Within MACE-MPA-0 (machine-learned potential), ordered Ba<sub>0.25</sub>Sr<sub>0.75</sub>O (space group No. 65) is found to have a volume of 18.6 Å³/atom.
Ba<sub>3</sub>BiO (space group No. 221) (-1% isotropic strain within the (111) plane) was studied in PBEsol, where its calculated band gap equals 0.00 eV.
C<sub>6</sub>H<sub>4</sub>Br<sub>2</sub>S (space group No. 14) (pressurized to 0.5 GPa) was studied in SG4, where its hole mass (harmonic mean over directions) equals 2.299 m_e.
Within PBEsol+D3(BJ), CSe (space group No. 62) is found to have a hole mass (harmonic mean over directions) of 4.879 m_e.
InNbO<sub>4</sub> (space group No. 13) (+1% strain applied along the [010] axis) was studied in r2SCAN, where its median energy of the optical transitions equals 7.466 eV, its energy relative to the unstrained cell equals 0.581 meV/atom and its uniaxial stress, positive in tension equals 1.596 GPa.
VPt<sub>2</sub>Se<sub>5</sub>Te (space group No. 156) was studied in HISS, where its calculated band gap equals 0.00 eV.
Within LDA, Pd<sub>3</sub>Au<sub>2</sub>In<sub>2</sub> (space group No. 12) (remark: doubtful: it includes the strain energy of another functional's geometry) is found to have an energy of formation of -0.39 eV/atom.
Within r2SCAN, Pt<sub>5</sub>Ni (space group No. 123) (ferromagnetic) is found to have a density of states within about 0.4 eV of the Fermi level of 1.104 states/eV per atom, a spin polarisation near the Fermi level of -24.14 % and a largest spin moment on one atom of 1.074 μB.
ordered Zr<sub>0.75</sub>Hf<sub>0.25</sub>O<sub>2</sub> (space group No. 25) was studied in MACE-MPA-0 (machine-learned potential), where its energy of formation equals -3.54 eV/atom.
Within HSE06, half-Heusler LiInSi is found to have a calculated smallest direct gap of 1.331 eV.
Within PET-OMat-S (machine-learned potential), Pd3Ag2 (space group P4/mmm) (+2% biaxial strain in the (001) plane) is found to have a volume of 16.4 Å³/atom.
Within HSE06, Ba2VO3H (space group Immm) (at 6 GPa) is found to have a calculated band gap of 2.91 eV.
LiBa2CuSb2 (space group P-6m2) was studied in LDA, where its calculated band gap equals 0.29 eV.
Within r2SCAN, CuBC<sub>4</sub>N<sub>4</sub> (space group No. 215) (-2% isotropic strain within the (110) plane) is found to have a volume of 15.5 Å³/atom.
ZrTi<sub>2</sub>VC<sub>4</sub> (space group No. 12) was studied in PET-MAD-S 1.6 (machine-learned potential), where its shear modulus (Hill average) equals 163.9 GPa, its Young's modulus (Hill average) equals 398.1 GPa, its Poisson's ratio (Hill average) equals 0.214, its longitudinal speed of sound in a polycrystal equals 8.997 km/s, its transverse speed of sound in a polycrystal equals 5.424 km/s and its elastic Debye temperature equals 811.5 K.
Ag<sub>2</sub>CdZn<sub>3</sub>Ga<sub>2</sub>S<sub>8</sub> (space group No. 1) (+3% [010] uniaxial strain, lateral dimensions fixed) was studied in r2SCAN, where its hole mass (harmonic mean over directions) equals 0.570 m_e, its energy relative to the unstrained cell equals 5.661 meV/atom and its uniaxial stress, positive in tension equals 2.982 GPa.